MnCoCaGe2(100) [I-4m2, #119], 7.9-Å-thick slab / WC / work function: 3.54 eV
CrAuTe2(11-20) [R-3m, #166], 7.9-Å-thick slab / GGA-PBEsol / work function: 4.88 eV